DFT results

Crystal  Space group  Method  Theoretical energy band gap [eV]
hafnium zirconium oxide HfZrO4  Pmmn, No. 59  GW (G0W0 from PBEsol)  5.93
Ge3Si3N8  P-6, No. 174  AM05  3.22